{"compound": "In5Se8", "space_group": "No. 119", "method": "HSE", "remark": "doubtful: the cells may differ in a second way, such as a distortion that only some of them made, so their differences needn't come from the stated change", "electronic density of states near the Fermi level (within about 0.4 eV) [states/eV per atom]": 0.552}